Task: estimate the HSE06 on r2SCAN geometries result for a Ga atom (bonded to 4 O; 3.85 Å from the defect) at an O vacancy with two H 2.2 and 4.7 Å away (charge +2; as one H on metal and a hydroxyl; the missing O was bonded to 2 In, 1 Ga and 1 Zn; the metals nearest to the vacant site are Zn at 2.0 Å, Ga at 2.1 Å, In at 2.5 Å, In at 2.9 Å and Ga at 3.2 Å) in amorphous InGaZnO_x (In/Ga/Zn molar ratio 1/2/1) (remark: such values missed their lab check; a learned potential made the glass; the sign means little, as η is near 1).
Answer: ⁷¹Ga quadrupole coupling C_Q (eQV_zz/h) 18.4 MHz

Task: estimate the LAK on r2SCAN geometries result for a Ga atom (bonded to 4 O; 3.04 Å from the defect) at interstitial H (charge +1; as a hydroxyl; nearest metals Ga at 2.4 Å, Ga at 2.5 Å, Zn at 2.8 Å, Zn at 2.8 Å and Ga at 3.0 Å) in amorphous Ga-Zn oxide (Ga:Zn = 1:1) (remark: such values missed their lab check; a learned potential made the glass).
Answer: ⁷¹Ga quadrupole coupling C_Q (eQV_zz/h) 12.3 MHz